Compound, Symmetry, System, Theory, Remark, Surface energy per unit area [J/m2]
orthorhombic Y2AgSe(110) surface, Cmcm, d_slab = 3.9 Å, r2SCAN+SOC, doubtful: it includes the strain energy of another functional's geometry, 1.16
trigonal RuCoCu(10-10) surface, P-3m1, d_slab = 6.7 Å, SevenNet-0 (machine-learned potential), -, 2.30
hexagonal Ti6CoS2(10-10) surface, P-62m, d_slab = 5.8 Å, MACE-MPA-0 (machine-learned potential), -, 1.34
tetragonal CsMgBi(100) surface, P4/nmm, d_slab = 12.5 Å, DFT (r2SCAN), -, 0.35